DFT results

1. Cu3Au-type Ir$_{3}$Sc, P = 2 GPa: PET-OMAD-S (machine-learned potential) volume 14.7 A^3/atom
2. Cs3InF6 [Fm-3m]: HSE06 volume 23.5 A^3/atom
3. Cd$_{4}$N$_{2}$Se [Cmcm, #63]: r2SCAN volume 17.3 A^3/atom
4. RuRh8 [I4/mmm], +1% biaxial strain in the (001) plane: PET-OMAD-S (machine-learned potential) volume 13.6 A^3/atom
5. Pd-Cu compound PdCu$_{5}$ [P$\bar{6}$2m, #189]: BLYP volume 13.1 A^3/atom
6. Fe5CoNi4 [Cmmm]: PBEsol volume 10.8 A^3/atom
7. Y$_{2}$S$_{2}$Se [Immm, #71]: r2SCAN volume 27.6 A^3/atom
8. cobalt sulfide (Co$_{2}$S$_{3}$) [R$\bar{3}$c, #167]: PBEsol volume 13.5 A^3/atom
9. BaRuNi3O8 [R-3m]: SevenNet-0 (machine-learned potential) volume 14.4 A^3/atom
10. Zr$_{2}$HfSiC$_{4}$ [P3m1, #156]: HSE06 volume 14.7 A^3/atom
11. ScPt5Sb [P4/mmm], at 3 GPa: r2SCAN volume 17.0 A^3/atom
12. Sn$_{3}$TiS$_{7}$Se [R3m, #160], uniaxially strained by -2% along [0001]: PBEsol volume 22.5 A^3/atom
13. Fe-Pd compound Fe$_{2}$Pd$_{5}$ [C2/c, #15]: EAM (force field) volume 14.0 A^3/atom
14. V-Au compound V$_{4}$Au [Fmmm, #69]: PBEsol volume 13.8 A^3/atom
15. CSi4 [Imm2], +1.5% biaxial strain in the (001) plane: r2SCAN volume 15.9 A^3/atom
16. C$_{2}$I$_{4}$ [P2$_{1}$/c, #14], P = 2 GPa: HSE06+D3 volume 29.4 A^3/atom